Computed values

At the r2SCAN meta-GGA level, a neutral Li interstitial in Ba3ZrCr2O9 (space group P-3m1) (30-atom cell) shows a density of states within about 0.4 eV of the Fermi level of 0.308 states/eV per atom, a spin polarisation near the Fermi level of 99.99 %, a net spin moment of the cell of 9 μB and a largest spin moment on one atom of 2.106 μB.